Computed values

Mn2FeSn (Cmcm); OFR2 (remark: doubtful: it includes the strain energy of another functional's geometry); formation energy referenced to the P63/mmc phases of Mn3Sn and Fe3Sn: -5.477 meV/atom